DFT results

Crystal & Symmetry & Theory & Remark & Formation enthalpy [eV/atom] \\
\hline
Ba2ZnCuAl6 & R-3m & GGA-PBEsol & - & -0.10 \\
Au1 La1 Pb1 Se1 Te2 & Cmcm, #63 & HSE & - & -0.97 \\
Al1 N6 Sc4 Y1 & Amm2, #38 & HSE & - & -1.79 \\
Ru5 Si1 & Cmmm, #65 & optB88-vdW & doubtful: it includes the strain energy of another functional's geometry & 0.05 \\
Cu2 Na2 Se1 Te1 & P-6m2, #187 & r2SCAN+D3(BJ) & doubtful: it includes the strain energy of another functional's geometry & -0.63 \\
Ge1 Nb1 Rh1 & F-43m, #216 & r²SCAN & - & -0.67 \\
As2 Be1 Cs4 & R-3m, #166 & SG4 & - & -0.33 \\
Pt3IrSi2 & Cm & r2SCAN+rVV10 & - & -0.76 \\
B19 TiPt & - & r²SCAN & - & -1.00 \\
Zr2TiCu & P4/mmm & SCAN & doubtful: it includes the strain energy of another functional's geometry & -0.10 \\
chalcopyrite CuBSe2 & - & rVV10 & - & -0.08 \\
Ag1 Mo1 & P21/m, #11 & HSE & doubtful: it includes the strain energy of another functional's geometry & 0.50 \\